DFT results

Li2TbSbS4 (space group P2/m, #10)
functional: r²SCAN
distance between the nearest lithium and sulfur atoms: 2.72 Å
distance between the nearest antimony and sulfur atoms: 2.74 Å
distance between the nearest terbium and sulfur atoms: 2.74 Å

SrPtGa4 (space group Cmcm, #63)
functional: r²SCAN
DOS(EF): 0.28 per eV per atom

Li2CePrO2Se2 (space group P4mm, #99)
functional: r²SCAN
electron eff. mass (ab plane): 3.6 m_e

Li3Mg2AuO6 (space group C2/m)
functional: r²SCAN
ΔE_hull: 0.0 meV per atom
atomization energy per atom: 4.26 eV atom⁻¹
density: 5.36 g/cc
energy of formation including the spin-orbit interaction: -1.889 eV atom⁻¹

WNi4Cu (space group C2/m, #12)
functional: r²SCAN
total spin moment M_spin with spin–orbit coupling (SOC): 0.59 μB per formula unit

LaBi3Cr4O12 (space group Pm)
functional: r²SCAN
Néel transition temperature: 132 K
mean-field ordering temperature: 191 K
Curie–Weiss temperature: -202 K
magnon bandwidth: 35 meV
spin-wave velocity vsw (maximum): 13 km s⁻¹

KBa2ReO6 (space group P21/c)
functional: r²SCAN
effective mass of electrons: 1.40 m_e

Ba4TiN4 (space group P-1, #2)
functional: r²SCAN
energy separation ΔE to the next valence band: 0.28 eV

Y4Pd3Si (space group Pmm2)
functional: r²SCAN
elastic modulus c11: 113 GPa
elastic modulus c12: 76.5 GPa
elastic modulus c13: 65.1 GPa
elastic modulus c22: 119 GPa
elastic modulus c23: 79.1 GPa
elastic modulus c33: 125 GPa

GaGeSb (space group R-3m)
functional: r²SCAN+rVV10
real part ε1 of the complex permittivity for 633 nm light: 20
ε″(633 nm): 9.6

Cr8N (space group P42/mnm)
functional: r²SCAN
highest spin moment in any atom-centred sphere: 2.45 μB
avg. spin splitting (VBM − 1 eV to VBM): 0.081 eV
mean spin splitting ⟨ΔEs⟩ of the empty bands (lowest 1 eV): 0.026 eV
max. current spin polarization P_max: 77 %
energy difference E_non-AM − EAM between the most stable non-altermagnetic and altermagnetic orders: 107 meV per magnetic atom

Na5MnS4 (space group Pmmn)
functional: r²SCAN
Mn 3d orbital occupancy per atom: 5.3
mean energy of the filled manganese 3d states measured from the valence band edge: -2.80 eV
S 3p orbital occupancy per atom: 5.2
mean energy of the filled sulfur 3p states measured from the valence band edge: -1.96 eV

YMn2CP (space group Cmcm, #63)
functional: r²SCAN
ħω_p: 0.99 eV
square root of the mean-square Fermi velocity: 1.60 ×10⁵ m/s
bulk resistivity × electron mean free path: 89.6 ×10⁻¹⁶ Ω m²
lowest plasma frequency ωp: 0.45 eV
Drude plasma energy (maximum over directions): 1.25 eV
resistivity scaling figure of merit ρλ for the best axis: 57.7 ×10⁻¹⁶ Ω m²

LiGdTe2 (space group R-3m, #166)
functional: r²SCAN+rVV10 shifted to the HSE06 gap
n(0): 2.80
ε∞: 7.86
real part of the complex refractive index at 589 nm: 3.30
double refraction at long wavelengths: 0.133
optical birefringence at 589 nm: 0.310
optical absorption edge at 1 μm⁻¹ (direct transitions only): 2.11 eV

Sc5Ga2Al (space group I4/mcm, #140)
functional: r²SCAN
log-log slope of magnetic moment versus volume: 1.92
bulk modulus of elasticity: 72.8 GPa

CsCdNpSe3 (space group Cmcm, #63)
functional: r²SCAN+rVV10
net magnetic moment μ: 0.67 μB/atom

Rb3Ag2O4 (space group Cmcm, #63)
functional: r²SCAN
ΔE_hull: 0.0 meV per atom
atomization energy per atom: 3.04 eV atom⁻¹
density: 4.81 g/cc

TlTcF6 (space group R-3m, #166)
functional: r²SCAN
effective mass of electrons: 2.60 m_e

NbVNi (space group Amm2, #38)
functional: r²SCAN
modulus of elasticity in shear: 84.4 GPa
Young's modulus E: 223 GPa
Poisson ratio (ν): 0.32
density: 8.10 g/cc
bulk modulus of elasticity: 208 GPa
universal anisotropy: 0.05

TaW4 (space group I4/m, #87)
functional: r²SCAN
remark: metallic, and in good metals electrons carry most of the heat
bulk/shear modulus ratio: 2.17
longitudinal sound velocity: 5.05 km s⁻¹
vt: 2.70 km s⁻¹
mean sound velocity vm: 3.02 km s⁻¹
TD: 355 K
minimum lattice contribution to the thermal conductivity: 0.91 W/(m K)
expt.: Ta0.20W0.80 (alloy, A2 (bcc), Im-3m): Debye temperature 354 K (calorimetric, low-temperature limit)

β-germanium nitride
functional: r²SCAN
me* (DOS): 0.26 m_e
electron effective density of states (Nc) at 300 K: 3.3e+18 cm⁻³
energy offset of the second conduction band from the first: 1.30 eV
hole effective mass: 3.1 m_e
hole DOS mass mdh: 5.8 m_e
effective density of states in the valence band at 300 K: 3.5e+20 cm⁻³

SrCa6Mg5 (space group Cmmm, #65)
functional: r²SCAN
maximum ρλ over the transport axes: 26.2 ×10⁻¹⁶ Ω m²

CaMg6Ni6 (space group Immm, #71)
functional: r²SCAN
mean net atomic charge of Ca from Bader analysis: 1.25 e
mean net atomic charge of Mg from Bader analysis: 1.42 e
mean net atomic charge of Ni from Bader analysis: -1.63 e

Ca3Zn9In2 (space group Immm, #71)
functional: r²SCAN
hyperbolic bandwidth: 0.00 eV
average interband contribution to Im(ε) in the 800–2500 nm range: 49